{"formula": "hexagonal BN", "case": "(C_B + Mg_B) complex, at the measured lattice, charge +1, C1 symmetry, atom: the defect's C, with 3 N as neighbours", "xc": "DFT (r2SCAN)", "single-atom (Einstein) wavenumber (stiffest axis, with all other atoms held) [cm-1]": 1290, "single-atom (Einstein) wavenumber (middle axis, with all other atoms held) [cm-1]": 1123, "single-atom (Einstein) wavenumber (softest axis, with all other atoms held) [cm-1]": 695}